DFT-r2SCAN predicts that a (1 1 1)-oriented Mg6Si2N surface (Fm-3m, No. 225) (14.6 Å thick) has a mean density of states in a window of roughly ±0.2 eV centred on EF of 0.232 states/eV per atom.
DFT-PBEsol predicts that a (1 0 1)-oriented GdZnSn2 surface (P4/nmm, No. 129) (11.9 Å thick) has a mean density of states in a window of roughly ±0.2 eV centred on EF of 0.640 states/eV per atom, a degree of spin polarisation around EF of -15.24 % and a maximum local spin moment of 7.012 Bohr magnetons.